Simulation summary

crystal, symmetry, case, functional, result
GaAlNAs, "R3m, rhombohedral", [0001]–[11-20] shear strain: +3.6%, DFT (PBEsol), electron-phonon coupling strength λ 0.384; electron mean free path (EMFP) at 300 K 7.116 nm
orthorhombic MoB, -, under biaxial strain of +1.2% in the (100) plane, HSEsol, DOS within ~0.2 eV of EF 0.341 states/eV per atom; average Fermi velocity 7.504 10⁵ m/s; E_strain 6.201 meV per atom; average in-plane stress (tensile positive) 8.153 GPa
YPt2NiB, "P4/mmm, tetragonal", -, GAM, softest optical mode frequency at q = 0 (negative if unstable) 16.88 cm⁻¹
Mg2Al2S3Te2, P-3m1, -1.6% biaxial strain in the (0001) plane, HSE06+D3, (0001) out-of-plane strain 0.592 %